4H-SiC (P63mc) with P on 6.25% of the C sites (3.0×10²¹ cm⁻³) (periodic array of neutral dopants, site beside 4 Si (hexagonal), at the undoped r2SCAN lattice, site symmetry 3m, no spin-orbit coupling) was studied in TASK on r2SCAN geometries (remark: not checked against measurements; another form is close in energy, and other methods may prefer it; its carriers are neither clearly free nor bound; the conduction band edge is ill-defined), where its shift on doping of the fourth-lowest level into which the conduction band edge splits equals 0.216 eV and its spectral weight of the fourth-lowest level into which the conduction band edge splits equals 11 %. Within HSE06-D3(BJ)//r2SCAN+rVV10, the reaction BH3(g) → BH2* + H* (dissociative adsorption; BH2 goes to the Sn atom and H to the Ge atom) at the two atoms of one dimer (bare Ge and bare Sn) on clean Ge(001)-2×1 (2.56 nm² cell) (remark: r2SCAN+rVV10 missed its lab check on barriers; the adsorbed state is at another site) is found to have an energy barrier measured from the adsorbed state of 0.54 eV. magnesium- and hafnium-codoped wurtzite AlN, with 8.33% and 8.33% of cation sites occupied, respectively ((0001) film, 0% biaxial strain, one Al40Mg4Hf4N48 SQS) was studied in GGA-PBEsol (remark: the same calculation in r2SCAN+rVV10 missed its lab check), where its high-frequency dielectric constant perpendicular to the c axis equals 4.88 and its ion-clamped dielectric constant parallel to c equals 5.19. Within optB88-vdW//rev-vdW-DF2, CH3C(a) → CH2C(a) + H(a) on the Ru(10-11) facet (remark: not checked against measurements) is found to have an energy of reaction with all species adsorbed separately of 0.12 eV.